DFT results

N_Mo in Mo(100) (site depth 4.6 Å), N relaxes off the site / rev-vdW-DF2 / height of N above the clean surface's top atoms -3.09 Å / displacement of N from the lattice site 1.51 Å / distance from N to the nearest Mo 2.07 Å / Bader charge of N -1.33 e / largest displacement of a host atom 0.42 Å
single N-for-Al substitution 2.5 Å under the mixed Al–Sc termination of Al3Sc(111), N relaxes off the site / rev-vdW-DF2 / height of N above the clean surface's top atoms -1.20 Å / displacement of N from the lattice site 2.26 Å / distance from N to the nearest Al 1.98 Å / distance from N to the nearest Sc 2.07 Å / Bader charge of N -2.30 e / largest displacement of a host atom 0.30 Å